With GGA-PBEsol, we obtain for Pt2Ir2Mo3W in Pmm2, no. 25 (+1.2% uniaxial strain parallel to [010]) a lattice parameter along the a axis of 4.421 Å, a b of 5.536 Å, a c of 4.846 Å, a ρ_calc of 17.45 g/cm3, a mean nearest-neighbour (NN) spacing of 2.722 Å and a min. Mo–1NN distance of 2.722 Å.